{"compound": "Mo(110) with one threefold-site O atom per two top-layer Mo atoms (2×1 periodicity)", "system": "surface Mo atom (bonded to O and 10 Mo, and to N of the adsorbate; 1.0 Å below the adsorbate-free surface's top heavy atom) beside intact adsorbed SiMe2(NMe2)2, areal coverage of 0.89 per square nanometer", "method": "r2SCAN on r2SCAN+rVV10 geometries", "Bader atomic charge q(Mo) in the electronic ground state [e]": 0.52, "atoms-in-molecules (AIM) charge on Mo with the core vacancy present and its charge counted [e]": 0.08}
{"compound": "an extra Mo atom in amorphous Ir45Ta55", "system": "relaxed from the largest voids, mean over sites", "method": "DFT-r2SCAN", "remark": "a learned potential made the glass", "QB(Mo), relaxed site [e]": 0.07, "volume enclosed by the zero-flux surfaces around Mo at its equilibrium site [Å³]": 15.8, "on-site magnetic moment of molybdenum in its relaxed configuration [Bohr magnetons]": 0.0, "distance from Mo to its nearest neighbor at rest [Å]": 2.52}
{"compound": "extra Mo atom in borosilicate glass with four B to 15 Si", "system": "q = 0 e, averaged over the simulation cells", "method": "DFT-r2SCAN", "remark": "the glass is a bond-switching model", "Q_Bader(Mo) at the saddle point of the migration path [e]": 0.58, "M_tot at the migration TS [Bohr magnetons]": 4, "nearest-neighbor distance of Mo at the transition state of migration [Å]": 2.25, "transition-state strain energy of the glass matrix for migration [eV]": 2.72}